monoclinic HfO2 (P21/c, No. 14), Ir replacing Hf (IrHf), charge -2, spin 1/2, about C1 symmetry, nucleus: O with 3 Hf at 2.04 to 2.13 Å, 3.03 Å from the atom with the most spin by HSE06 hybrid DFT (remark: this charge is never the stable one) → ¹⁷O A-tensor eigenvalue of smallest magnitude -3.78 MHz, principal component of A(¹⁷O) with the second-largest magnitude -3.85 MHz, ¹⁷O principal hyperfine coupling constant (largest in magnitude) -7.66 MHz, A_iso^core(¹⁷O) 0.73 MHz
zincite (ZnO), Ag–vacancy defect pair (AgZn–VZn), charge -2, spin 1/2, about Cs symmetry, nucleus: O with 4 Zn at 1.95 to 1.98 Å, 4.75 Å from the atom with the most spin, mean of 2 alike by HSE06 hybrid DFT (remark: rough, as it's sensitive to the k-mesh) → ¹⁷O A-tensor eigenvalue of smallest magnitude -0.89 MHz, principal component of A(¹⁷O) with the second-largest magnitude -0.94 MHz, ¹⁷O principal hyperfine coupling constant (largest in magnitude) -5.29 MHz, A_iso^core(¹⁷O) 1.10 MHz
theta-Al2O3, Hf–H defect pair (Hf_Al–H_i), charge +1, spin 1/2, on the Al site with 6 O at a mean 1.93 Å, about Cs symmetry, nucleus: O with 3 Al at 1.77 to 1.88 Å, 2.88 Å from the atom with the most spin by HSE06 hybrid DFT (remark: this charge is never the stable one) → ¹⁷O A-tensor eigenvalue of smallest magnitude -47.4 MHz, principal component of A(¹⁷O) with the second-largest magnitude -47.9 MHz, ¹⁷O principal hyperfine coupling constant (largest in magnitude) -65.7 MHz, A_iso^core(¹⁷O) 3.75 MHz
baddeleyite (ZrO2), vanadium replacing Zr, charge -2, spin 3/2, about C1 symmetry, nucleus: O with 2 Zr at 1.99 to 2.08 Å and 1 V at 2.17 Å, 2.17 Å from the atom with the most spin by HSE06 hybrid DFT → ¹⁷O A-tensor eigenvalue of smallest magnitude 2.57 MHz, principal component of A(¹⁷O) with the second-largest magnitude 2.92 MHz, ¹⁷O principal hyperfine coupling constant (largest in magnitude) 3.12 MHz, A_iso^core(¹⁷O) -0.15 MHz
HfZrO4 (Pc), Al on Zr's site next to Y on Zr's site, polar orthorhombic phase, Hf and Zr in alternate (001) planes, charge -1, spin 1/2, about C1 symmetry, nucleus: O with 1 Hf at 2.05 Å, 1 Zr at 2.12 Å and 1 Y at 2.14 Å, 2.93 Å from the atom with the most spin by HSE06 hybrid DFT (remark: this charge is never the stable one) → ¹⁷O A-tensor eigenvalue of smallest magnitude -0.20 MHz, principal component of A(¹⁷O) with the second-largest magnitude -0.32 MHz, ¹⁷O principal hyperfine coupling constant (largest in magnitude) -11.4 MHz, A_iso^core(¹⁷O) 2.92 MHz
rock-salt MgO, B–B defect pair (BMg–BMg), charge +1, spin 1/2, about C2 symmetry, nucleus: O with 6 Mg at 2.01 to 2.15 Å, 4.04 Å from the atom with the most spin, mean of 2 alike by HSE06 hybrid DFT (remark: this charge is never the stable one) → ¹⁷O A-tensor eigenvalue of smallest magnitude -0.93 MHz, principal component of A(¹⁷O) with the second-largest magnitude -0.94 MHz, ¹⁷O principal hyperfine coupling constant (largest in magnitude) -2.05 MHz, A_iso^core(¹⁷O) 0.21 MHz
antiferrodistortive SrTiO3, Ag replacing Ti (AgTi), charge -1, spin 1, about C1 symmetry, nucleus: O with 1 Ti at 1.88 Å, 1 Ag at 2.08 Å and 4 Sr at 2.59 to 2.92 Å, 2.08 Å from the atom with the most spin, mean of 3 alike by HSE06 hybrid DFT (remark: some of the distortion may be the host's own) → ¹⁷O A-tensor eigenvalue of smallest magnitude -25.2 MHz, principal component of A(¹⁷O) with the second-largest magnitude -25.3 MHz, ¹⁷O principal hyperfine coupling constant (largest in magnitude) -69.2 MHz, A_iso^core(¹⁷O) 12.1 MHz
HfSiO4 (I41/amd), Si on Hf's site next to a vacancy of O, charge -1, spin 1/2, about C1 symmetry, nucleus: O with 2 Si at 1.67 to 1.76 Å and 1 Hf at 2.23 Å, 1.76 Å from the atom with the most spin by HSE06 hybrid DFT → ¹⁷O A-tensor eigenvalue of smallest magnitude -8.72 MHz, principal component of A(¹⁷O) with the second-largest magnitude -8.86 MHz, ¹⁷O principal hyperfine coupling constant (largest in magnitude) -23.8 MHz, A_iso^core(¹⁷O) 3.52 MHz